Simulation summary

1. ordered Sn0.5Ge0.5Si2C2 in Cm: DFT-r2SCAN volume 13.1 Å³ per atom